First-principles data

Crystal, Symmetry, Case, Theory, Remark, Result
Sr2Pt3PdAl4, P-4m2, "neutral Pt vacancy (4-fold site), 30-atom cell", DFT (LDA), -, density of states within about 0.4 eV of the Fermi energy 0.492 states/eV per atom
Ni3Sn-type Ti3In, -, -, DFT-HSE06, -, density of states within about 0.4 eV of the Fermi energy 0.685 states/eV per atom
Nb4GeC2Sb, "P-6m2, hexagonal", -, SCAN+rVV10, -, density of states within about 0.4 eV of the Fermi energy 0.432 states/eV per atom
hexagonal close-packed ruthenium metal, -, "substitutional vanadium impurity, dopant: V, 6.25%", OFR2, -, density of states within about 0.4 eV of the Fermi energy 0.835 states/eV per atom
Al4Ta2C5, "C2/m, monoclinic", "v_C^0 (next to 3 Al and 3 Ta), simulation box of 33 atoms", DFT-r2SCAN, -, density of states within about 0.4 eV of the Fermi energy 0.135 states/eV per atom
Zr4CN3, P4/mmm, "Ge substituting for C, 1 in 4", r2SCAN+D3(BJ), -, density of states within about 0.4 eV of the Fermi energy 0.298 states/eV per atom
Ca3MgPd8, "P1, triclinic", "v_Ca^0 (next to 3 Ca, 1 Mg and 12 Pd), simulation box of 36 atoms", DFT-PBEsol, -, density of states within about 0.4 eV of the Fermi energy 0.519 states/eV per atom
Co4PtNi3, "R3m, rhombohedral", "Mn_Co (site 2 of 4), dopant: Mn, 25%", DFT-PBEsol, -, density of states within about 0.4 eV of the Fermi energy 1.369 states/eV per atom; spin polarization near the Fermi level -37.21 %; total magnetization of the cell 6.572 μ_B; largest on-site spin moment 1.734 μ_B
MgLa2Y, C2/m, "Sn substituting for Mg, 1 in 8", v2-sregTM, -, density of states within about 0.4 eV of the Fermi energy 1.237 states/eV per atom
TiMnTe8, P422, -, DFT-PBEsol, -, density of states within about 0.4 eV of the Fermi energy 0.509 states/eV per atom; spin polarization near the Fermi level 26.33 %; modulus of rigidity (Hill average) 12.72 GPa; VRH Young's modulus 33.82 GPa; Γ-point frequency of the computational cell's topmost phonon branch 241.3 1/cm; largest on-site spin moment 2.687 μ_B
Ti3Ir2NiInAl2, "Amm2, orthorhombic", "v_Ti^0 (site 1 of 2), simulation box of 27 atoms", OFR2, -, density of states within about 0.4 eV of the Fermi energy 0.542 states/eV per atom
SrMg8Zn4, C2/m, "neutral Mg interstitial, 26-atom cell", mBEEF, -, density of states within about 0.4 eV of the Fermi energy 0.344 states/eV per atom
Hf7NbRh2Zn2, "I4/mmm, tetragonal", dopants on mutually distant sites, r2SCAN+rVV10, -, density of states within about 0.4 eV of the Fermi energy 0.596 states/eV per atom
NiAs-type titanium(II) selenide, "P63/mmc, hexagonal", "Al_Ti, 1 out of 18", DFT-HSE06, "doubtful: the cells may differ in a second way, such as a distortion that only some of them made, so their differences needn't come from the stated change", density of states within about 0.4 eV of the Fermi energy 0.493 states/eV per atom
NbV2, "Fd-3m, cubic", "Mo_Nb, 1 out of 8", DFT-PBEsol, -, density of states within about 0.4 eV of the Fermi energy 1.198 states/eV per atom
Mg6Ag5Sn, "Immm, orthorhombic", "Sb_Sn, 1 out of 4", WC, -, density of states within about 0.4 eV of the Fermi energy 0.275 states/eV per atom
potassium vanadium antimonide, "P6/mmm, hexagonal", -, DFT-HSE06, -, density of states within about 0.4 eV of the Fermi energy 0.444 states/eV per atom
Ca5InSi2, "Fmmm, orthorhombic", "N_i^0, simulation box of 32 atoms", r2SCAN+SOC, -, density of states within about 0.4 eV of the Fermi energy 0.520 states/eV per atom
AgCu4Sn, "F-43m, cubic", "Pb_Sn, 1 out of 4", MS2, -, density of states within about 0.4 eV of the Fermi energy 0.369 states/eV per atom
Ag2GeTe3, Cm, -, WC, -, density of states within about 0.4 eV of the Fermi energy 0.293 states/eV per atom
TiTa2NbC3, "R3m, rhombohedral", "Ta_Nb^0, simulation box of 28 atoms", mBEEF, -, density of states within about 0.4 eV of the Fermi energy 0.461 states/eV per atom
V2Nb3Ta2C7, "R3m, rhombohedral", "Ge_C (site 6 of 7), dopant: Ge, 14.3%", DFT (LDA), -, density of states within about 0.4 eV of the Fermi energy 0.469 states/eV per atom
Fe2Co5Ni5, C2/m, "neutral Ni-on-Co antisite (next to 5 Co, 2 Fe and 5 Ni), 36-atom cell", DFT-r2SCAN, -, density of states within about 0.4 eV of the Fermi energy 0.782 states/eV per atom; spin polarization near the Fermi level -65.24 %; total magnetization of the cell 54.09 μ_B; largest on-site spin moment 3.058 μ_B
Ta8ScV15, "R-3m, rhombohedral", -, DFT-PBEsol, -, density of states within about 0.4 eV of the Fermi energy 1.275 states/eV per atom